Computed values

r2SCAN-D4/SMD//B3LYP-D4 with 12 explicit outer waters run on [Ce(H3SiO4)(H2O)7]²⁺(aq) ⇌ [Ce(H3SiO4)(OH)(H2O)6]⁺(aq) + H⁺(aq), ligand, in any protonation state: silicate (remark: the same calculation in ωB97M-V/SMD missed its lab check; the method's mean absolute error on like measurements is 2.6 log units; Ce's f orbital was held fixed, which can move it by several kJ/mol) finished: pKa value at 25 °C = 8.4
ωB97M-V/SMD//B3LYP-D4 with no outer waters run on aqueous conversion of [TiF3(OH)2]⁻ (trigonal bipyramidal, singlet) to [TiOF3(H2O)]⁻ (square pyramidal, singlet), balanced by liquid water (remark: not checked against measurements) finished: standard Gibbs energy change (ΔG°, 25 °C) = 1.1 kJ/mol
HSE06 on r2SCAN geometries run on a-InGaZnO (In:Ga:Zn = 4:2:3), O atom (bonded to 1 In and 3 Zn at 1.89 to 2.18 Å), defect-free, quenched sample 3 (remark: such values missed their lab check; a learned potential made the glass) finished: ¹⁷O C_Q = 2.45 MHz
r2SCAN + Landauer transport run on the Σ3 (441)/(225)[1-10] asymmetric tilt grain boundary in fcc Al (remark: this method missed its lab check) finished: ASR (area-specific resistance) = 0.241 fΩ m², mean electron reflectance with the (441) grain as the incident side = 23.7 %, mean electron reflectance with the (225) grain as the incident side = 26.8 %, area-normalized Landauer conductance = 1.047 ×10¹⁵ S/m²
detailed balance with unit sticking on rev-vdW-DF2 run on SiF2 adsorbed on C49 TiSi2(021) with Si termination (a < c < b setting) (remark: this method missed its lab check on binding energies) finished: log₁₀ of the desorption rate coefficient in s⁻¹ at 200 °C = -2.5, log₁₀ of the desorption rate coefficient in s⁻¹ at 300 °C = 0.8, log₁₀ of the desorption rate coefficient in s⁻¹ at 400 °C = 3.1
r2SCAN on r2SCAN+rVV10 geometries run on bare TiN(100), Cl atom (in C3H7Cl2Si; bonded to Si, and to Ti of the surface; one of 2 alike) of reacted Si(nPr)Cl3 (split into C3H7Cl2Si (on Ti) and Cl (on Ti)), coverage 0.86 per nm² (remark: other products may be lower) finished: Bader charge on Cl in the ground state = -0.76 e, Bader atomic charge q(Cl) in the core-hole final state, hole charge counted = -0.07 e, increase in the adsorbate's Bader electron population with the core hole (an overestimate of the charge transfer) = 0.46
PBEsol on HSE06 geometries run on rock-salt magnesium monoxide, V_Mg defect, charge 0, spin 1, about D4h symmetry, nucleus: O with 5 Mg at 2.01 to 2.06 Å, 3.05 Å from the atom with the most spin, mean of 4 alike (remark: HSE06, which gave the structure, may spread the hole too far; the sign means little, as η is near 1) finished: nuclear quadrupole coupling constant of ¹⁷O = 0.64 MHz
ωB97M-V//ωB97X-D3(BJ) run on gas-phase unimolecular decomposition of the Si(CF3)Cl cation to the SiCl cation and neutral CF3 (remark: not checked against measurements) finished: ΔE of dissociation at 0 K = 0.65 eV
ωB97M-V//ωB97X-D3(BJ) run on gas-phase dissociative ionization e⁻ + ZrCpBr3 → ZrBr3 + Cp⁺ + 2 e⁻ (remark: not checked against measurements) finished: thermodynamic threshold (T = 0 K) = 12.57 eV
HSE06 hybrid DFT run on Si vacancy (V_Si) near the interface of a coherent Si0.5Ge0.5 film on Si(001), 7.7 Å into the Si0.5Ge0.5 from interface 1, at a site bonded to 2 Ge + 2 Si (remark: one site in one model; this method missed its lab check) finished: effective correlation energy U for defect charge q = -1 = 0.25 eV
r2SCAN+rVV10 run on isolated slab with 8 metal-atom layers built from bulk ferroelectric Pca21 ZrO2 in the (011) orientation, polar axis c, with 1 NH3 taken up on each face per 38 Å² cell (remark: not checked against measurements; it may have no barrier to the lower form; only metastable) finished: effective coordination number (ECN) in cation layer 1, counting from the positively polarised face = 5.8, effective coordination number (ECN) in cation layer 2, counting from the positively polarised face = 6.9, effective coordination number (ECN) in cation layer 3, counting from the positively polarised face = 6.3, effective coordination number (ECN) in cation layer 4, counting from the positively polarised face = 6.4, effective coordination number (ECN) in cation layer 5, counting from the positively polarised face = 6.3, effective coordination number (ECN) in cation layer 6, counting from the positively polarised face = 6.6
r2SCAN+rVV10 run on zinc blende GaN with Sc on 33.3% of the cation sites, stress-free, one quasi-random Ga32Sc16N48 cell (remark: not checked against measurements) finished: relative energy (wurtzite phase = 0) = 69.5 meV per formula unit
HSE06-D3(BJ)//r2SCAN+rVV10 run on Si0.5Ge0.5(100)-(2×1), with one F on each dimer atom, etch step (*Si)SiF3 + F2(g) → *SiF + SiF4(g) (F2 breaking the last Si-Si back bond; once the site has reacted with 2 F2), at a site where one Si atom starts bonded to F at 1.56, F at 1.59, F at 1.60, Si at 2.34 Å, 1.22 nm² cell (remark: not checked against measurements; one random arrangement of the alloy) finished: pre-reaction adsorption energy, negative for a bound state = -0.06 eV, net reaction energy including product desorption, relative to the separated reactants = -7.54 eV
HSE06 on r2SCAN geometries run on amorphous In-Ga-Zn oxide (In:Ga:Zn = 3:1:1), O atom (bonded to 2 In and 2 Zn at 1.99 to 2.19 Å), defect-free, quenched sample 4 (remark: such values missed their lab check; a learned potential made the glass) finished: ¹⁷O C_Q = 2.27 MHz
r2SCAN meta-GGA run on baddeleyite-type hafnium(IV) oxide, Si_Hf-Zr_Hf complex, charge 0, C1 symmetry, local vibrational mode: the 2nd highest of 2, mainly a stretch of O-Si (remark: its lab check passed, but had no case like this; the structure may be metastable in r2SCAN; may lie within the host's longitudinal optical band) finished: ω_harm = 862 cm-1, harmonic wavenumber for ²⁸Si → ³⁰Si isotopic substitution at the Si atom of the defect = 855 cm-1, harmonic LVM frequency with one ¹⁶O located 1.66 Å from the defect Si replaced by ¹⁸O = 836 cm-1
r2SCAN-D4/SMD//B3LYP-D4 with no outer waters run on aqueous conversion of [Cu(C3H3NS)(H2O)3]⁺ (distorted tetrahedral, singlet, ligand bound by 1 ring N) to [Cu(C3H3NS)(H2O)2]⁺ (T-shaped, singlet, ligand bound by 1 ring N), balanced by liquid water; ligand, in any protonation state: thiazole (remark: not checked against measurements) finished: standard Gibbs energy change (ΔG°, 25 °C) = -2.7 kJ/mol
ωB97M-V//ωB97X-D3(BJ) run on gaseous Zn(CF3)2, name: bis(trifluoromethyl)zinc finished: first vertical ionization energy = 11.27 eV
r2SCAN+rVV10 run on Ta(110) with Ir in a quarter of its top layer (remark: the added element's arrangement is assumed) finished: d-band center of surface-layer Ir relative to the Fermi level = -2.01 eV, d-band center of surface-layer Ta relative to the Fermi level = 1.05 eV
binary-encounter-Bethe (BEB) theory on Hartree-Fock orbitals with an ωB97M-V threshold run on gaseous Ag(MeCp), name: (methylcyclopentadienyl)silver (remark: not checked against measurements; Hartree-Fock's electronic state may differ from DFT's) finished: total ionisation cross section σ_ion for 8 eV electrons = 0.471 Å², total ionisation cross section σ_ion for 10 eV electrons = 1.69 Å², total ionisation cross section σ_ion for 12 eV electrons = 2.72 Å², total ionisation cross section σ_ion for 15 eV electrons = 4.65 Å², total ionisation cross section σ_ion for 20 eV electrons = 8.68 Å², total ionisation cross section σ_ion for 30 eV electrons = 14.4 Å²
r2SCAN meta-GGA run on monoclinic P21/c Hf0.5Zr0.5O2 doped with 3.12% Si on the cation sites, stress-free, one quasi-random Zr16Hf15SiO64 cell (remark: not checked against measurements) finished: ΔE relative to the polar Pca2_1 phase = -52.2 meV per formula unit
transition-state theory on optB88-vdW//r2SCAN+rVV10 run on bare (110) face of tungsten, bis(ethylbenzene)molybdenum adsorbed on a full inhibitor layer of pyridine (bound by pyridine → C5H4N* + ½ H2; 4.7 per nm²), 1.48 nm² cell, gas at 10 Pa (remark: not checked against measurements; a structure isn't fully relaxed; with estimated vibrations) finished: log10(θ) at adsorption-desorption equilibrium for the intact molecule, 250 °C, reactions ignored = -6.3
ωB97M-V//ωB97X-D3(BJ) run on gas-phase EI fragmentation SiClBr2 + e⁻ → [SiBr2]⁺ + Cl + 2e⁻ (remark: not checked against measurements) finished: thermodynamic threshold (T = 0 K) = 12.03 eV
ωB97M-V/SMD//B3LYP-D4 run on aqueous cleavage of the Si-O bond of Si(OSiH3)2(CH3)-OSiH3 (a cluster model of a low-k organosilicate) by HF with acetic acid, 3 further explicit waters, etchant at 1 mol/L, its parts already together, associative path (remark: this method missed its lab check) finished: E_elec(PC) rel. to isolated reactants = -42.9 kJ/mol
r2SCAN meta-GGA run on gallium(III) antimonide (F-43m, no. 216), Ge substituting for Sb at the (111) coherent twin boundary, a rotation twin, charge -1 finished: QTAIM charge of Ge in the site adjacent to the fault plane = -0.35 e, d_min(Ge–X) at the site nearest the fault plane, X = any neighboring atom = 2.46 Å, germanium Bader net charge away from the fault (bulk-like site) = -0.35 e, shortest bond length of Ge in the bulk-like region away from the fault = 2.46 Å
collision-limit rate theory on PW6B95-D3(BJ)//ωB97X-D3(BJ) run on bimolecular gas-phase abstraction step Br + SiH3CH3 → SiH2CH3 + HBr (remark: no saddle was found, and the real rate may be far lower) finished: log10 of the upper-bound bimolecular rate constant in cm³/(molecule·s) at 100 °C (high-pressure limit) = -10.6, log10 of the upper-bound bimolecular rate constant in cm³/(molecule·s) at 200 °C (high-pressure limit) = -10.0, log10 of the upper-bound bimolecular rate constant in cm³/(molecule·s) at 300 °C (high-pressure limit) = -9.6, log10 of the upper-bound bimolecular rate constant in cm³/(molecule·s) at 400 °C (high-pressure limit) = -9.5
ωB97M-V//ωB97X-D3(BJ) run on gas-phase dissociative electron attachment e⁻ + Si(tBu)Cl3 → SiCl3 + tBu⁻ (remark: not checked against measurements) finished: thermodynamic threshold (T = 0 K) = 3.87 eV
r2SCAN meta-GGA run on O_i defect in amorphous In-Ga oxide, cation ratio In:Ga = 1:5, at a site where it rests at charge 0 as a peroxide ion, with O bonded to Ga at 1.91 Å, Ga at 2.07 Å, and O bonded to Ga at 1.98 Å, Ga at 2.29 Å, Fermi level at the conduction band minimum, against ½O2 (remark: a learned potential made the glass; not checked against measurements, and a related check on crystals missed; one site in one model) finished: formation energy at charge 0 = 1.04 eV, formation energy at charge -2 = -0.85 eV
ωB97M-V//ωB97X-D3(BJ) run on reaction Si(CF3)F2(g) → Si(CF3)F(g) + F(g) (remark: not checked against measurements) finished: BDE(0 K) = 4.83 eV
LDA on rescaled PBEsol geometries run on scandium trialuminide, (243) surface, L12 structure, unreconstructed, vicinal to (111), lowest-energy edge termination in PBEsol at midway chemical potentials, whose least coordinated atom is Sc with 6 neighbours, with 0.33 more Sc atoms per period than the crystal and its terraces would have (remark: not checked against measurements) finished: WF = 3.93 eV
rev-vdW-DF2//r2SCAN+rVV10 run on initially bare amorphous Al2O3, after replacing 2.7 O per nm² by 2 Cl each, reaction O(surface) + 2 HCl(g) → 2 Cl(surface) + H2O(g), 1.11 nm² cell (remark: not checked against measurements; a rebuilt layer, which a real surface needn't reach; one patch of a glass that a learned potential made) finished: coverage-averaged reaction energy, 0 → this coverage = -1.40 eV, ΔE_r averaged over the coverage interval starting at 0.9 nm⁻² and ending at this coverage = -1.07 eV
HSE06 ΔSCF on r2SCAN+rVV10 geometries run on pristine (0001) facet of hexagonal-phase La2O3, surface O atom (bonded to 4 La; 0.7 Å below the adsorbate-free surface's top heavy atom) beside reacted MeOH (split into CH3O (on La) and H (on La and O)), coverage 0.83 per nm² (remark: its lab check passed, but had no case like this; the substrate's O line converged slowly; other products may be lower; a little less sure, as it converged slowly) finished: XPS chemical shift of O 1s from the substrate component = -0.02 eV
PBEsol (partly with r2SCAN force constants) + T-matrix and Boltzmann transport run on wurtzite aluminium nitride (P6_3mc, no. 186), Pt_Al defect, neutral, 3 unpaired electrons, 1e20 defects/cm³, averaged over directions (remark: the same calculation in r2SCAN missed its lab check; leaves out scattering by the defect's spin or reorientation) finished: LTC at 300 K with the defect modelled solely by its mass difference ΔM = 111 W/(m K), lattice thermal conductivity at 300 K with defect scattering from force-constant changes only = 161 W/(m K)